Computed values

Q: What does PBEsol give for the band of the O-H stretch of hydrogen-bonded OH bonded to Hf and Si (one mode per cell) at the reacting site before the step O-HfCl3* + MeOH → O-HfCl2(OMe)* + HCl (earlier: HfCl4 binds at O-H and loses Cl as HCl) on (101) surface of α-cristobalite SiO2 with 4.9 Q³ silanols/nm² (lateral cell size 1.6 nm²)?
A: The average interatomic distance in the bonds that stretch is 0.998 Å.